Compound, Space group, Case, Method, Remark, Result
orthorhombic CaYRhGa, "Amm2, orthorhombic", "Pb-for-Ga substitution (Pb_{Ga}), 25% Pb", DFT (r2SCAN), -, density of states within about 0.4 eV of the Fermi energy 0.669 states/eV per atom
tetragonal SrPd2SiAs, "I4mm, tetragonal", -, hybrid DFT (HSE06), -, density of states within about 0.4 eV of the Fermi energy 0.369 states/eV per atom
orthorhombic Y5Rh2Au, "Fmmm, orthorhombic", "neutral Au-on-Y antisite defect (Au_{Y}) (4-fold site), 32-atom cell", HSE12, -, density of states within about 0.4 eV of the Fermi energy 0.593 states/eV per atom
tetragonal HfCo4Al3, "P4/mmm, tetragonal", -, DFT (r2SCAN), -, density of states within about 0.4 eV of the Fermi energy 0.401 states/eV per atom; spin polarization ratio near the Fermi energy 45.72 %; maximum site-projected spin moment 0.554 μB
monoclinic Hf4Ti2Si3Ge, "Cm, monoclinic", -, DFT (PBEsol), -, density of states within about 0.4 eV of the Fermi energy 0.663 states/eV per atom; mixing enthalpy with respect to C2/m Hf2TiSi2 and C2/m Hf2TiGe2 11.07 meV/atom
tetragonal La2PtZn3Ga4, "P-4m2, tetragonal", -, r2SCAN+D3(BJ)-ATM, -, density of states within about 0.4 eV of the Fermi energy 0.414 states/eV per atom
tetragonal Nb5Mo, "P4/mmm, tetragonal", "Mn-for-Nb substitution (Mn_{Nb}) (site 1 of 3), 1 in 20", DFT (r2SCAN), -, density of states within about 0.4 eV of the Fermi energy 1.070 states/eV per atom
Ag3Au, Pmmn, -, hybrid DFT (HSE06), -, density of states within about 0.4 eV of the Fermi energy 0.238 states/eV per atom
rhombohedral Pd9Te17N, "R3m, rhombohedral", -, N12, -, density of states within about 0.4 eV of the Fermi energy 0.516 states/eV per atom
CoCrFeO4, Imma, "neutral H interstitial, 28-atom cell", DFT (r2SCAN), not the ground state, density of states within about 0.4 eV of the Fermi energy 0.133 states/eV per atom; spin polarization ratio near the Fermi energy -39.41 %; total spin magnetic moment of the cell 43 μB; maximum site-projected spin moment 3.841 μB
cubic ytterbium phosphide, "Fm-3m, cubic", "neutral P vacancy defect (Vac_{P}), 32-atom cell", hybrid DFT (HSE06), -, density of states within about 0.4 eV of the Fermi energy 1.060 states/eV per atom
trigonal IrPd2Te6, "P-31m, trigonal", "neutral Te vacancy defect (Vac_{Te}), 27-atom cell", vdW-DF-cx, -, density of states within about 0.4 eV of the Fermi energy 0.467 states/eV per atom
rhombohedral Ba2SrCr2O8, "R3m, rhombohedral", "neutral Ba vacancy defect (Vac_{Ba}) (6-fold site), 26-atom cell", DFT (r2SCAN), -, density of states within about 0.4 eV of the Fermi energy 0.273 states/eV per atom; spin polarization ratio near the Fermi energy 80.53 %; total spin magnetic moment of the cell 2 μB; maximum site-projected spin moment 0.849 μB
monoclinic RuSnSe, "P21/c, monoclinic", -, DFT (r2SCAN), -, density of states within about 0.4 eV of the Fermi energy 0.704 states/eV per atom
orthorhombic Hf4Ir3Cu, "Pmm2, orthorhombic", -, DFT (PBEsol), -, density of states within about 0.4 eV of the Fermi energy 0.614 states/eV per atom
monoclinic Zr2PdNiGe4, "Pm, monoclinic", "Sb-for-Ge substitution (Sb_{Ge}) (next to 3 Ge, 2 Ni, 2 Pd and 2 Zr), 1 in 16", hybrid DFT (HSE06), -, density of states within about 0.4 eV of the Fermi energy 0.305 states/eV per atom
monoclinic TaAlB, "C2/c, monoclinic", "Cl-for-B substitution (Cl_{B}), 1 in 10", r2SCAN+SOC, -, density of states within about 0.4 eV of the Fermi energy 0.300 states/eV per atom
orthorhombic CrNiGe, "Cmcm, orthorhombic", -, hybrid DFT (HSE06), -, density of states within about 0.4 eV of the Fermi energy 0.297 states/eV per atom; maximum site-projected spin moment 3.365 μB
cubic yttrium hexaboride, "Pm-3m, cubic", "In-for-Y substitution (In_{Y}), 1 in 8", hybrid DFT (HSE06), -, density of states within about 0.4 eV of the Fermi energy 0.096 states/eV per atom
tetragonal In6AsSb5, "P4mm, tetragonal", "neutral As-on-Sb antisite defect (As_{Sb}) (site 2 of 5), 24-atom cell", DFT (r2SCAN), -, density of states within about 0.4 eV of the Fermi energy 0.387 states/eV per atom
cubic ZrFeCo4, "F-43m, cubic", "Pt-for-Fe substitution (Pt_{Fe}), 1 in 4", hybrid DFT (HSE06), -, density of states within about 0.4 eV of the Fermi energy 0.462 states/eV per atom; spin polarization ratio near the Fermi energy -35.29 %; total spin magnetic moment of the cell 37.88 μB; maximum site-projected spin moment 3.470 μB
TiNbZnSn, Pmmm, "Pb substituting for Sn, 1 in 8", DFT (r2SCAN), -, density of states within about 0.4 eV of the Fermi energy 0.480 states/eV per atom
trigonal SnPtS3Te, "P3m1, trigonal", -, revTPSS, doubtful, density of states within about 0.4 eV of the Fermi energy 0.260 states/eV per atom
orthorhombic La7Pt2Te2, "Imm2, orthorhombic", "Zr-for-La substitution (Zr_{La}) (3-fold site), 1 in 21", r2SCAN+SOC, -, density of states within about 0.4 eV of the Fermi energy 0.990 states/eV per atom
monoclinic TiZr2TaSe8, "P2/m, monoclinic", -, rVV10, -, density of states within about 0.4 eV of the Fermi energy 0.411 states/eV per atom; Voigt–Reuss–Hill shear modulus 24.31 GPa; aggregate Young's modulus Y (VRH) 59.98 GPa; highest Γ-point phonon frequency of the simulation cell 265.3 cm-1; Poisson's ratio (Hill) 0.234
hexagonal Ti2AlO, "P63/mmc, hexagonal", -, DFT (r2SCAN), -, density of states within about 0.4 eV of the Fermi energy 0.575 states/eV per atom
tetragonal MgLa2Co2, "P4/mbm, tetragonal", "Al-for-Co substitution (Al_{Co}), 1 in 12", hybrid DFT (HSE06), doubtful: the cell isn't fully relaxed, density of states within about 0.4 eV of the Fermi energy 0.684 states/eV per atom; spin polarization ratio near the Fermi energy -13.38 %; total spin magnetic moment of the cell 12.4 μB; maximum site-projected spin moment 2.071 μB
tetragonal LaPd4Se2, "P42/mnm, tetragonal", -, SCAN+rVV10, -, density of states within about 0.4 eV of the Fermi energy 0.467 states/eV per atom
hexagonal HfZr2TiN4, "P-6m2, hexagonal", -, r2SCAN+rVV10, -, density of states within about 0.4 eV of the Fermi energy 0.282 states/eV per atom
cubic copper(I) hexafluoroantimonate, "Fm-3m, cubic", "Sn-for-Sb substitution (Sn_{Sb}), 1 in 4", DFT (PBEsol), -, density of states within about 0.4 eV of the Fermi energy 0.291 states/eV per atom; spin polarization ratio near the Fermi energy -51.05 %; total spin magnetic moment of the cell 1.043 μB; maximum site-projected spin moment 0.312 μB
tetragonal Nb5Pt4Cu, "P4/mmm, tetragonal", "neutral Cu vacancy defect (Vac_{Cu}), 40-atom cell", r2SCAN+SOC, doubtful, density of states within about 0.4 eV of the Fermi energy 0.742 states/eV per atom
trigonal Zr6AuBi2, "P31m, trigonal", -, BLYP, -, density of states within about 0.4 eV of the Fermi energy 0.817 states/eV per atom